Computed values

Q: What does GGA-PBEsol give for GeSi7 (P-4m2)?
A: The theoretical min. direct gap is 0.551 eV.

Task: estimate the DSH result for Rb3Nb2S11 (C2/c).
Answer: theoretical band gap 3.16 eV

Q: What does MACE-MPA-0 (machine-learned potential) give for MgRh6Pt (C2/m) (at 5 GPa)?
A: The average volume per atom is 14.1 A^3/atom.

Task: estimate the r²SCAN result for Mo3CAs (Cmcm) (+1.5% biaxial strain in the (001) plane).
Answer: distance from molybdenum to the furthest atom in its first coordination sphere 2.140 Å and strain perpendicular to the (001) plane -1.199 %

Q: What does r²SCAN give for Ta3VN5 (Cm)?
A: The crystallographic density Dx is 11.32 g/cm3, the average nearest-neighbor distance is 2.064 Å, the lattice parameter a is 9.615 Å, the unit-cell parameter b is 4.212 Å, the unit-cell edge length c is 6.755 Å and the lattice angle β of the conventional cell is 134.6 °.

Q: What does r²SCAN give for Pd2TeSe6 (P-31m)?
A: The theoretical band gap is 0.00 eV.

Q: What does MACE-MPA-0 (machine-learned potential) give for CaMgZnSi2 (I-4m2)?
A: The G_VRH is 31.59 GPa, the isotropic Young's modulus in the Voigt–Reuss–Hill (VRH) scheme is 79.86 GPa, the elastic stiffness constant C11 is 102.0 GPa, the elastic stiffness constant C12 is 24.52 GPa, the elastic stiffness constant C13 is 33.30 GPa and the elastic stiffness constant C33 is 125.8 GPa.

Task: estimate the DFT-LDA result for PtNi5Si6 (Pmm2).
Answer: electronic DOS in a window of about ±0.4 eV centered on the Fermi energy 0.273 states/eV per atom

Task: estimate the MACE-MPA-0 (machine-learned potential) result for Sc4Ir3RhPt4Zn4 (P-43m).
Answer: average volume per atom 15.6 A^3/atom

Q: What does r²SCAN give for BAl2N2As (P3m1)?
A: The formation energy is -1.02 eV/atom.

Q: What does SCAN+rVV10 give for Zr5TeS3 (Cm)?
A: The electronic DOS in a window of about ±0.2 eV centered on the Fermi energy is 0.616 states/eV per atom.

Task: estimate the GGA-PBEsol result for MgCdCu3Al (P63mc).
Answer: electronic DOS in a window of about ±0.4 eV centered on the Fermi energy 0.202 states/eV per atom

Q: What does HSE give for CuV2O6 (Amm2)?
A: The average volume per atom is 14.7 A^3/atom.

Task: estimate the GGA-PBEsol result for VTe (Cmcm) (+2.4% uniaxial strain along [100]).
Answer: distance from vanadium to the furthest atom in its first coordination sphere 2.798 Å and mean transverse normal strain -0.868 %

Q: What does BEEF-vdW give for NiGe (C2/m) (+1.5% biaxial strain in the (001) plane)?
A: The electronic DOS in a window of about ±0.2 eV centered on the Fermi energy is 0.406 states/eV per atom.

Q: What does r²SCAN give for CdGa2SnAs4 (I-42m)?
A: The formation energy is -0.31 eV/atom.

Task: estimate the SevenNet-0 (machine-learned potential) result for Ni7Sn (P-6m2) (-3.6% biaxial strain in the (0001) plane, other dimensions held).
Answer: strain-induced change in total energy 46.82 meV/atom and mean in-plane normal stress in the tension-positive convention -19.51 GPa

Task: estimate the r²SCAN result for Sr4Sb2Se (I4/mmm) (remark: doubtful).
Answer: conduction-band effective mass 0.16 mₑ

Task: estimate the GGA-PBEsol result for Sc2Pt8As (P4/mmm).
Answer: electronic DOS in a window of about ±0.4 eV centered on the Fermi energy 0.396 states/eV per atom

Task: estimate the CHGNet 0.3.0 (machine-learned potential) result for niccolite (NiAs) (+2.25% biaxial strain in the (0001) plane, other dimensions held) (remark: without LO-TO splitting).
Answer: top zone-centre optical mode 155 cm-1

Q: What does B3LYP give for BaSnF6 (Fm-3m) (+0.8% biaxial strain in the (111) plane)?
A: The theoretical min. direct gap is 8.268 eV.

Task: estimate the HISS result for RhCoNi2Pt2 (P1) (on the lattice of RhCoNi2Ag2).
Answer: theoretical band gap 0.00 eV

Task: estimate the PET-OMat-S (machine-learned potential) result for In5AlP5Sb (P3m1) (+1% uniaxial strain along [1-100]).
Answer: average volume per atom 27.0 A^3/atom

Task: estimate the r²SCAN result for Ta2MnCuPt12 (I4/mmm) (-1% biaxial strain in the (001) plane).
Answer: electronic DOS in a window of about ±0.4 eV centered on the Fermi energy 0.572 states/eV per atom, DOS spin polarization near EF 6.41 % and largest on-site spin moment 4.134 Bohr magnetons